Simulation summary

RbAgO₂ [No. 47], substitutional fluorine impurity at the oxygen site, on 1 of 16 sublattice sites by optB86b-vdW (remark: doubtful) -> calculated widest gap near the Fermi level 0.238 eV
HfZr₅GaSb₂ [No. 38] by r²SCAN -> mean distance from Zr to its 11 nearest neighbours 3.164 Å
Pt₃Au₂Cu₂ [No. 2] by HSE -> density of states within about 0.4 eV of the Fermi level 0.389 states/eV per atom
Sr2YS3 [P-3m1], (11-20) surface, 8.1 Å film by optB88-vdW (remark: doubtful: it includes the strain energy of another functional's geometry) -> surface energy 1.10 J/m2
Mg₂YPd₄Al [No. 166], (10-10) slab, 5.2 Å thin film by GGA-PBEsol -> work function 3.76 eV
LiSnBr₃ [No. 36] by r2SCAN+rVV10 -> volume 31.2 Å³/atom
C (carbon) [No. 227], substitutional cobalt, on 1 of 54 sublattice sites by WC -> calculated widest gap near the Fermi level 1.787 eV, calculated gap between filled and empty levels 0.000 eV; vs experiment: undoped C (diamond, Fd-3m): band gap = 5.5 eV (298 K)
Sc₂InAl₃N₆ [No. 164], substitutional germanium impurity at the aluminum site (site 2 of 2), on 1 of 12 sublattice sites by r²SCAN -> lattice constant a 3.047 Å, lattice constant c 14.99 Å, mean distance from the doped site to its 6 nearest neighbours 2.077 Å, change in volume per atom 0.258 %
ZrTiSn₂Se₈ [No. 3] by HSE06+D3(BJ) -> calculated band gap 0.62 eV
La6InPbGe [P-6] by GGA-PBEsol -> volume 30.9 Å³/atom
Ba3LaFe2O9 [P-3m1], neutral Ba vacancy (9-fold site), 30-atom cell, from the pure elements by GGA-PBEsol -> formation energy 7.18 eV
InGaB2P4 [Amm2], Hf substituting for In, 1 in 4 by HSE (remark: doubtful: it includes the strain energy of another functional's geometry) -> substitution energy -0.18 eV
CoCrS2Br2 [P21/m] by rev-vdW-DF2 -> lowest optical phonon at the zone centre (negative if imaginary) 55.84 cm⁻¹
Cd5S3Se2 [Cm] by PET-MAD-S 1.6+D3(BJ) (machine-learned potential) -> volume 26.3 Å³/atom
Zn₅S₂SeTe₂ [No. 160], (11-20) slab, 4.0 Å thin film by HSE -> calculated smallest direct gap 3.625 eV
CdBr2 [R-3m], sheet, 1 layer by HSE12s -> calculated smallest direct gap 4.671 eV
Ti₂TaIr [No. 123], (110) slab, 8.7 Å thin film by DFT-LDA -> density of states within about 0.2 eV of the Fermi level 0.999 states/eV per atom
In₅AsSb₄ [No. 8], neutral antimony-site vacancy (site 2 of 4), 30-atom cell, chemical potentials of the pure elements by OFR2 (remark: doubtful: it includes the strain energy of another functional's geometry) -> formation energy 2.52 eV
Ti₄IrRh [No. 123] by r2SCAN+SOC -> density of states within about 0.2 eV of the Fermi level 0.391 states/eV per atom
Hg2SiS4 [I-42m] by PET-OMAD-S+D3(BJ) (machine-learned potential) -> formation energy -0.49 eV/atom
Ta₄Rh [No. 87] by DFT-LDA -> density of states within about 0.2 eV of the Fermi level 0.692 states/eV per atom
GeSi11 [C222], Sn substituting for Ge, 1 in 4 by GGA-PBEsol -> substitution energy 0.49 eV
YPt6B2 [P6/mmm], neutral B vacancy, 54-atom cell, from the pure elements by HSE (remark: doubtful: it includes the strain energy of another functional's geometry) -> formation energy 1.74 eV
LaPdIn2 [Cmcm], (001) surface, 7.5 Å film by mBEEF -> density of states within about 0.2 eV of the Fermi level 0.798 states/eV per atom
Mn₃Fe₄Co [No. 12], neutral manganese-site vacancy (next to 2 Co, 4 Fe and 2 Mn), 32 atoms/cell by r2SCAN+rVV10 (remark: doubtful: the cell may not be fully relaxed) -> density of states within about 0.4 eV of the Fermi level 0.721 states/eV per atom, spin polarisation near the Fermi level -44.25 %, net spin moment of the cell 88.99 μB, largest spin moment on one atom 3.635 μB
Al₂TeSSe [No. 9] by HSE -> calculated band gap 3.34 eV
Mg2STe [I-42d], neutral Te-on-S antisite, 32-atom cell by DSH -> calculated widest gap near the Fermi level 3.860 eV, calculated gap between filled and empty levels 3.860 eV
Ga₂AlP₃ [No. 9], (010) slab, 17.3 Å thin film by SCAN -> calculated band gap 1.41 eV
Au₂SiTe₄ [No. 121] by GGA-PBEsol -> lowest optical phonon at the zone centre (negative if imaginary) 39.63 cm⁻¹
In₅N₂PAs₂ [No. 160], (11-20) slab, 7.9 Å thin film by GGA-PBEsol -> electron affinity 4.56 eV
PdSe2 [Pa-3], Ti substituting for Pd, 1 in 8 by HSE12 -> density of states within about 0.4 eV of the Fermi level 0.432 states/eV per atom
SrCa₃Ge₂O₈ [No. 38] by HSE -> mean distance from Sr to its 9 nearest neighbours 2.599 Å